formula  symmetry  system  theory  remark  result
amorphous Al₂O₃ with 7.2 OH/nm²  -  reaction [C5H7O2]* + MoOF4 → F* + [C5H7O2]MoOF3* at a full inhibitor layer of acetylacetone (enol) (bound by Hacac + OH* → C5H7O2* + H2O; 3.6 per nm²), less one molecule per cell,, 1.11 nm² surface unit cell, gas-phase pressure of 10 Pa  transition-state theory on optB88-vdW//r2SCAN+rVV10  not checked against measurements; one patch of a glass that a learned potential made; the slab has a lower form; with estimated vibrations  lg(k/s⁻¹) for the reaction starting from the adsorbed state, 400 °C -0.6
wurtzite AlN with Ca on 8.33% of the cation sites and Ti on 8.33% of the cation sites  -  (0001) film at -1% biaxial strain, one quasi-random Al40Ca4Ti4N48 cell  r2SCAN+rVV10  not checked against measurements  clamped static relative permittivity perpendicular to the c axis 8.85; εzz (static, z ∥ c) at constant strain 11.09
gas-phase reaction Al(C2H5)2(acac) → AlH(C2H5)(acac) + C2H4  -  acac: acetylacetonate  r2SCAN+rVV10//PBE0-D3(BJ)  the same calculation in ωB97M-V missed its lab check on main-group barriers  enthalpy of activation at 298 K for a single step 206.7 kJ mol⁻¹
clean Cu(111)  -  Cl atom (bonded to Si; one of 2 alike) of intact adsorbed SiH2Cl2, surface coverage 1.14 nm⁻²  RPBE ΔSCF on r2SCAN+rVV10 geometries  not checked against measurements  Cl 2p3/2 core-level shift (CLS) from Cl bound to Si in gas-phase SiH₂Cl₂ after conversion to the vacuum scale by adding the adsorbate-free surface's work function -2.54 eV
SiCl₄ over chlorinated rutile TiO₂(110) bearing Cl at 2.6 nm⁻² in terminal and 2.6 nm⁻² in bridging sites  -  non-dissociative adsorption, θ = 0.87 nm⁻²  RPA@PBEsol//r2SCAN+rVV10  not checked against measurements; depends on the slab's thickness  ΔE_ads (negative means binding) -0.43 eV
the gas-phase reaction Co(acac)(CO)2 + H2 → CoH(CO)2 + Hacac  -  acac: acetylacetonato  transition-state theory on CCSD(T)//PBE0-D3(BJ)  not checked against measurements; the saddle lies below the separated products; a ground state's spin is unsure; a large T1 diagnostic; oxidative addition wasn't searched  log10 of the reaction frequency per molecule (s⁻¹) in 100 Pa of co-reactant at 200 °C -10.0; log10 of the reaction frequency per molecule (s⁻¹) in 100 Pa of co-reactant at 300 °C -6.4; log10 of the reaction frequency per molecule (s⁻¹) in 100 Pa of co-reactant at 400 °C -4.1
hydroxylated m-ZrO₂ (1̄11) surface, bridging OH density 4.5 nm⁻², following replacement of 1.5 OH nm⁻² by F  -  surface unit cell of 1.33 nm²  HSE06//r2SCAN+rVV10  -  highest occupied state of the slab's upper half relative to the vacuum level -7.37 eV; conduction band minimum of the slab's upper half relative to vacuum -1.87 eV
gaseous Ta(NEtMe)⁺  -  quartet, rearranged, cation of: (ethylmethylamido)tantalum  ωB97X-D3(BJ)  a ground state's spin is unsure  Hirshfeld charge on Ta 0.74 e; Hirshfeld Nα − Nβ for the Ta atom 2.91
amorphous InGaZnO4 (cooled at 3 K/ps)  -  H atom (of a hydroxyl; nearest O at 0.970 and 2.15 Å; its O has Zn at 2.13 Å (which has 5 O), In at 2.21 Å (5 O), In at 2.49 Å (6 O)) at interstitial H (charge +1; as a hydroxyl; nearest metals Zn at 2.4 Å, Zn at 2.5 Å, In at 2.6 Å, In at 2.8 Å and Ga at 3.3 Å)  LAK on r2SCAN geometries  such values missed their lab check, which had only other elements; a learned potential made the glass  ²H quadrupolar coupling constant (C_Q) 0.291 MHz; EFG asymmetry parameter η 0.02
aqueous [Co(C₂H₄NO₂)(H₂O)₄]⁺ ion  -  octahedral, quartet, ligand bound by 1 amine N and 1 carboxyl O; ligand, in any protonation state: glycinate  B3LYP-D4/C-PCM with 12 explicit outer waters  -  mean cobalt–carboxyl oxygen bond length 2.103 Å; dav(Co–N_amine) 2.133 Å; average Co–OH₂ bond length 2.167 Å; number of hydrogen bonds donated to outer-sphere water molecules 10; number of H-bonds accepted by the solute from the outer waters 5
amorphous 2:1:3 indium-gallium-zinc oxide  -  O atom (bonded to 2 In and 2 Zn; 3.90 Å from the defect) at interstitial H (charge -1; as H on metal; nearest metals In at 1.8 Å, In at 2.5 Å, In at 2.9 Å, In at 3.2 Å and Zn at 3.3 Å)  r2SCAN  such values missed their lab check; a learned potential made the glass; usually not the lowest form at this charge; the sign means little, as η is near 1  NQCC C_Q for ¹⁷O 2.63 MHz; EFG asymmetry parameter η 0.95
HNMe2 adsorbed on bare NiAl(110)  -  non-dissociative adsorption, θ = 1.08 nm⁻²  vdW-DF2  the same calculation in r2SCAN+rVV10 missed its lab check  ΔE_ads (negative means binding) -0.83 eV
hafnium mononitride (HfN)  Fm3̄m, no. 225  randomly placed O atoms on N sites, 24% of N sites, equivalent to 12.0 per 100 total lattice sites  PBEsol  -  density of states at the Fermi level 0.30 states/(eV atom)
interstitial H near the interface of amorphous Al2O3 on amorphous InGa3Zn2O8  -  3.0 Å into the amorphous InGa3Zn2O8 from interface 2, bonded to 1 O at charge +1, bonded to 1 Ga + 1 In at charge -1, Fermi level at the VBM of amorphous InGa3Zn2O8, against H2 molecules  HISS  one site in one model; not converged with the cell's size; not checked against measurements  formation energy, charge state -1 5.03 eV
F adsorbed on clean Mo(110), coverage 14.3 nm⁻²  -  reaction F(g) → F(surface), surface unit cell of 0.84 nm²  rev-vdW-DF2//r2SCAN+rVV10  r2SCAN+rVV10 missed its lab check  mean reaction energy between zero coverage and this coverage -5.13 eV
surface reaction WOCl₄_ads → WCl₄_ads + O_ads on single-crystal W(110)  -  -  harmonic transition-state theory on optB88-vdW//rev-vdW-DF2  the same calculation in rev-vdW-DF2 missed its lab check on barriers; it probably has a faster way to split  log10 k_fwd (s⁻¹) at 200 °C 11.3; log10 k_fwd (s⁻¹) at 300 °C 11.6; log10 k_fwd (s⁻¹) at 400 °C 11.7; log10(k_rev/s⁻¹) at 300 °C, per site at unit coverages 2.4; log10 of the reactive sticking coefficient at 300 °C 0.0
Ge(100) 2×1 with both atoms of every dimer bearing one Cl  -  etch step (*Ge)2(*GeCl)GeCl + H(g) → (*Ge)(*GeCl)GeHCl + *Ge• (H• breaking the Ge-Ge back bond), surface unit cell of 1.28 nm²  r2SCAN+rVV10  its electronic state is in doubt  ZPE correction to the reaction energy (separated reactants → product) 0.19 eV
an O vacancy near the interface of amorphous Al2O3 on amorphous SiO2  -  1.2 Å into the amorphous Al2O3 from interface 1  TASK  one site in one model; a metastable level in HSE06; the same calculation in HSE06 missed its lab check  E(+1/0) − EV, with EV of amorphous Al₂O₃ 2.91 eV
amorphous HfO₂ with 6.7 OH/nm²  -  reaction O-[C6H11]* + HfCp(NMe2)3 → O-Hf(C5H5)(NMe2)2* + [C6H11]NMe2 (HfCp(NMe2)3 = (cyclopentadienyl)tris(dimethylamido)hafnium) at a full inhibitor layer of 3-hexyne (bound by hexyne + H* → C6H11*; 2.5 per nm²), 1.19 nm² surface unit cell  r2SCAN+rVV10  an unconfirmed saddle; one patch of a glass that a learned potential made  length of the reacting C–N bond in the transition-state structure 1.94 Å; length of the reacting Hf–O bond in the transition-state structure 2.28 Å; length of the reacting C–O bond in the transition-state structure 1.39 Å; length of the reacting Hf–N bond in the transition-state structure 2.30 Å
the gas-phase reaction ZnMe(OiPr) → ZnHMe + Me2CO  -  -  transition-state theory on r2SCAN-D4//PBE0-D3(BJ)  not checked against measurements  common logarithm of the unimolecular rate coefficient in the high-pressure limit (s⁻¹), 200 °C -0.5; common logarithm of the unimolecular rate coefficient in the high-pressure limit (s⁻¹), 300 °C 1.9; common logarithm of the unimolecular rate coefficient in the high-pressure limit (s⁻¹), 400 °C 3.6
the aqueous cleavage of the Si-N bond of SiF3-NHSiH3 (a cluster model of silicon nitride) by water (helped by F⁻)  -  3 further explicit waters, etchant at 1 mol/L, associative path  ωB97M-V/SMD//B3LYP-D4  this method missed its lab check; another path, with a much lower barrier, may be taken instead; ωB97M-V's Si-N barriers are far below those from measured etch rates  Gibbs free energy barrier at 25 °C (largest rise from the reactants or any preceding minimum) 72.6 kJ mol⁻¹; log10 k (Eyring, per bond, k in s⁻¹, 25 °C, 1 M etchant) 0.1
vitreous Si₃N₄  -  reaction Si-N + NH3 → Si-NH2 + H-N of one molecule with one Si-N bond, at a typical 1.74 Å bond making Si–N–Si angles of 118° and 124°, target Si bonded to 4 N, leaving N to 3 Si  transition-state theory on r2SCAN+rVV10  not checked against measurements; a learned potential made the glass; other bonds change too; may be several orders of magnitude too high; the highest of 2 saddles; includes the molecule's move from another atom, where it may react more easily; the attacked bond doesn't fully break; a higher saddle may lie on the way; no tunnelling or back reaction  log10 of the reaction rate constant k in s⁻¹ at 25 °C, starting from the molecular precursor state beside the bond -9.8
gas-phase reaction AlF3(SMe2) → AlF3 + Me2S  -  -  a collision-limit estimate on r2SCAN-D4//PBE0-D3(BJ)  not checked against measurements  upper limit of log10 k∞ (k∞ in s⁻¹) at 200 °C 3.0; upper limit of log10 k∞ (k∞ in s⁻¹) at 300 °C 5.6; upper limit of log10 k∞ (k∞ in s⁻¹) at 400 °C 7.3
cubic boron arsenide  F4̄3m, no. 216  Nᵢ  r2SCAN  the spin is unsure; a lower state may be missing  number of unpaired electrons in the +1 charge state 0.0; number of unpaired electrons in the 0 charge state 1; number of unpaired electrons in the -1 charge state 0.0; local magnetic moment on the N atom in charge state 0, within its PAW sphere 0.01 Bohr magnetons